| formula | space group | case | theory | remark | result |
|---|---|---|---|---|---|
| RuAl | Pm-3m | suspended (110)-oriented film, 2.95 nm in thickness,, 14-atomic-layer slab, ordered H adsorption on the top side at a coverage of 7.9 × 10¹⁴ atoms/cm², conduction along [001] at 300 K | r2SCAN | not checked against measurements; a slightly lower magnetic state may exist | ballistic electrical conductance per unit transverse length 43.2 G₀/nm; Sharvin conductance per unit cross section GSh/A 1.13 ×10¹⁵ S/m²; ballistic conductance per area normalized to the bulk value 0.895; σ/σ_bulk in the constant relaxation time approximation with τ = τ_bulk 0.752 |
| gaseous Al(OMe)2⁺ | - | singlet, cation of: dimethoxoaluminium | ωB97X-D3(BJ) | - | charge on the Al atom from Hirshfeld population analysis (HPA) 1.14 e; net Hirshfeld charge per methoxo group -0.07 e |
| outward diffusion of F at the Rh(111) surface | - | 1.8 F atoms/nm², from its most stable site 2.15 to 4.3 Å deep to that on the surface | BEEF-vdW on rescaled rev-vdW-DF2 geometries | not checked against measurements; metastable, as a structure with a displaced host atom lies lower; a lower minimum on the inner side makes the barrier from there higher; the saddle leads to a state with a displaced host atom | overall activation barrier Ea (not ZPE-corrected) 1.41 eV |
| MoSi2 | I4/mmm | suspended (101)-oriented film, 0.59 nm in thickness,, conduction along [010] at 300 K, partitioned by atomic-sphere projection weights, slab of 6 atomic layers cleaved to leave Si 0.99 Å above the underlying Mo plane on each face, ordered array of 7.4 O adatoms per nm² on the upper face | r2SCAN | - | proportion of the total ballistic conductance G_bal in atomic plane 6 from the top (a plane of silicon) 4.3 % |
| cleavage of the Si–Si bond in the Si cluster model Si(OH)3-SiH3 by H3PO4 in water | - | with 3 extra explicit water molecules and 1 M etchant, via an associative route | ωB97M-V/C-PCM//B3LYP-D4 | this method missed its lab check | ΔG(separated reactants → reactant complex) at 25 °C 10.5 kJ mol⁻¹; Gibbs free energy of the intermediate (adduct) relative to the separated reactants at 25 °C 59.6 kJ mol⁻¹; relative Gibbs energy of TS2 at 25 °C (Si-Si bond cleavage and 3 H transfers, separated reactants = 0) 101.4 kJ mol⁻¹; Gibbs free energy of the product complex relative to the separated reactants at 25 °C -101.5 kJ mol⁻¹ |
| clean TiSi2(001) with the C54 structure | - | (1,3-cyclohexadiene)(p-cymene)ruthenium adsorbed, 1.57 nm² surface unit cell, gas-phase pressure of 10 Pa | transition-state theory on rev-vdW-DF2//r²SCAN+rVV10 | not checked against measurements; the adsorbed molecule has a nearly broken bond; the slab has a lower form | log10(equilibrium coverage) of the molecularly adsorbed species at 250 °C, as a fraction of sites and with reactions neglected 0.0 |
| oxygen interstitial (O_i) in a-In-Ga-Zn-O with In:Ga:Zn = 3:1:1 | - | settles as a peroxide anion when the defect charge is 0, O coordination 1.97 Å (Zn) and 2.04 Å (Ga), partner O coordination 2.09 and 2.19 Å (both In) | HSE06 | a learned potential made the glass; not checked against measurements, and a related check on crystals missed; the RPA puts such levels lower in energy; one site in one model | transition level (0/2-) below Ec 0.36 eV |
| the reaction CH3CH* → CH2CH* + H* on Mo(321) | - | - | r²SCAN+rVV10//rev-vdW-DF2 | not checked against measurements | ΔE_rxn (species adsorbed separately) -0.93 eV |
| electron-impact cracking of BO2 gas to BO⁺ + O + 2e⁻ | - | - | ωB97M-V//ωB97X-D3(BJ) | not checked against measurements | Eth (thermochemical, 0 K) 18.64 eV |
| wurtzite GaN co-doped with Zn (25% of cation sites) and Si (25% of cation sites) | - | 0 GPa, one Ga24Zn12Si12N48 quasirandom supercell, spatially uniform +P to −P switching through P6_3/mmc | r2SCAN | the same calculation in r2SCAN+rVV10 missed its lab check; real films switch at far lower fields | Ec (intrinsic, max. path slope, forward) 43.7 MV/cm; intrinsic switching field from the maximum slope of the energy path, backward 45.2 MV/cm |
| gas-phase ligand-exchange intermediate (reactants Rh(CH2CHCH2)3 + Al(CH3)2Cl, products Rh(CH2CHCH2)2Cl + Al(CH2CHCH2)(CH3)2) | - | singlet, with both the reactant and the product bonds | ωB97X-D3(BJ) | - | r_Al–C (bond formed during the reaction) 2.04 Å; MBO(Al–C) for the bond formed during the reaction 0.83 |
| α-quartz SiO2 | P3221 | interstitial Ag, net spin 0 μB at charge +1 and 1 μB at charge 0 | HISS | one charge is never the lowest (negative U); this method missed its lab check | donor level (+/0) above Ev 7.15 eV; donor ionization energy (+/0) 1.82 eV |
| non-crystalline InGaZnO4 formed by cooling at 270 kelvin per picosecond | - | 96 O atoms, undefected host, quenched structure no. 4 | r2SCAN | not checked against measurements; a learned potential made the glass | initial-state O 1s XPS shift (std. dev. over atoms) 0.34 eV; minimum initial-state O 1s binding energy shift relative to the mean -0.91 eV; maximum ΔEB(O 1s) (initial-state, relative to the atoms' mean) 0.72 eV |
| zinc-blende InAs | F-43m | Na on In's site | r²SCAN+rVV10 | this charge state isn't settled | distance between Na and its nearest neighbor As in the 0 charge state 2.71 Å; sodium displacement from the lattice site in the 0 charge state 0.78 Å |
| SiOₓ (amorphous, x = 1.75, cell formula Si40O70) | - | reaction Si-O + HF → Si-F + H-O of one molecule with one Si-O bond, one Si–O–Si linkage of 135° picked for low TS energy, reacting bond 1.65 Å, with 3 O and 1 Si on the attacked Si and 2 Si on the leaving O | r²SCAN+rVV10 | this method missed its lab check on reaction energies; the glass is a bond-switching model | ΔrE relative to the infinitely separated molecule and glass, negative if exoergic -0.87 eV |
| La3Al | Pm-3m | cell and coordinates from the r²SCAN meta-GGA | LAK + Boltzmann transport with a constant relaxation time | the same calculation in r2SCAN missed its lab check on Hall coefficients for a constant mean free path; the lattice has imaginary phonons at 295 K in one or more functionals | ordinary Hall coefficient for ωcτ ≪ 1 at 295 K (RH < 0 for electrons) -1.16 ×10⁻¹⁰ m³/C |
| single gas-phase pair of neutral C and Pd atoms | - | lowest state found, impact parameter b = 0, vs. Ecm | scalar-relativistic ωB97M-V | not checked against measurements | distance of closest approach at 1 eV 1.344 Å; distance of closest approach at 3 eV 1.284 Å; distance of closest approach at 10 eV 1.160 Å; distance of closest approach at 30 eV 0.998 Å; distance of closest approach at 100 eV 0.798 Å; distance of closest approach at 300 eV 0.615 Å |
| beta-Si3N4 (0001) with 6.0 OH and 6.0 NH groups per nm² | - | reaction O-H* + Mo(cht)(CO)3 → O-Mo(CO)3(cht·H)* (Mo(cht)(CO)3 = tricarbonyl(cycloheptatriene)molybdenum), A = 1.50 nm² per cell | HSE06-D3(BJ)//r²SCAN+rVV10 | not checked against measurements; the slab has a lower form | ΔE, separated reactants → adsorbed products -0.53 eV |
| single gas-phase pair of neutral In and Ba atoms | - | lowest state found, a positive value means Ba is the positive end of the dipole | scalar-relativistic r²SCAN | - | μ(R = 0.35 Å) 0.49 D; μ(R = 0.4 Å) 3.90 D; μ(R = 0.45 Å) 0.96 D; μ(R = 0.5 Å) 0.20 D; μ(R = 0.6 Å) 0.03 D; μ(R = 0.7 Å) 1.39 D |
| single gas-phase pair of neutral Sb and Te atoms | - | lowest state found, impact parameter b = 0, vs. Ecm | scalar-relativistic Hartree-Fock | not checked against measurements | distance of closest approach at 1000 eV 0.744 Å; distance of closest approach at 3000 eV 0.534 Å |
| Ru(Me-amd)2 adsorbed on Ru(0001) | - | Me-amd: N,N'-dimethylacetamidinate | r²SCAN+rVV10//rev-vdW-DF2 | the same calculation in rev-vdW-DF2 missed its lab check | formation energy relative to Ru(s), CH4(g), NH3(g) and H2(g) 7.28 eV |
| amorphous phase of In-Ga-Zn-O with 3:1:2 cation stoichiometry | - | In atom (bonded to 4 O; to 5 O without the defect; 3.44 Å from the defect) at interstitial H (charge +1; as a hydroxyl; nearest metals Zn at 2.2 Å, Ga at 2.5 Å, Ga at 2.8 Å, Zn at 2.8 Å and In at 3.0 Å) | LAK on r²SCAN geometries | such values missed their lab check, which had only other elements; a learned potential made the glass | ¹¹⁵In quadrupolar coupling constant C_Q 105 MHz |
| sinoite (Si2N2O) | - | P-for-Si substitution (PSi), charge 0, spin 1/2, about C1 symmetry, nucleus: O with 1 Si at 1.65 Å and 1 P at 1.69 Å, 1.69 Å from the atom with the most spin | HSE06 | this charge is never the stable one | ¹⁷O principal hyperfine coupling constant (smallest in magnitude) -102 MHz; principal component of A(¹⁷O) with the second-largest magnitude -105 MHz; ¹⁷O HFC principal value Aii (greatest in magnitude) -184 MHz; core-polarization contribution to the ¹⁷O isotropic hyperfine coupling constant 19.9 MHz |
| the aqueous cleavage of the Si-Si bond of SiH2(OH)-SiH2BH3⁻ (a cluster model of boron-doped silicon) by water | - | 3 further explicit waters, in pure water, an alternative to the lowest path found, associative path | ωB97M-V/SMD//B3LYP-D4 | this method missed its lab check | largest free energy barrier at 25 °C measured from the reactants or any preceding minimum 178.9 kJ mol⁻¹ |